compound; symmetry; system; functional; smallest-magnitude principal value of the ¹³C hyperfine tensor [MHz]; ¹³C hyperfine tensor eigenvalue with the second-largest absolute value [MHz]; ¹³C hyperfine tensor eigenvalue with the largest absolute value [MHz]; part of the ¹³C hyperfine constant a_iso due to core-electron spin polarization [MHz]
C; Fd-3m; interstitial C next to interstitial C, charge +1, spin 1/2, about C2h symmetry, nucleus: C with 4 C at 1.48 to 1.55 Å, 2.43 Å from the atom with the most spin, mean of 4 alike; HSE06; 5.13; 5.34; 9.87; -1.06